{"compound": "Ru3MnZr4", "space_group": "P4/mmm, no. 123", "method": "r2SCAN", "EFG Vzz (Mn) [×10²¹ V/m²]": 0.40, "(Vxx − Vyy)/Vzz at the Mn site": 0.00, "magnitude of the Mn quadrupole coupling constant [MHz]": 3.18, "frequency of the uppermost Mn NQR line [MHz]": 0.955}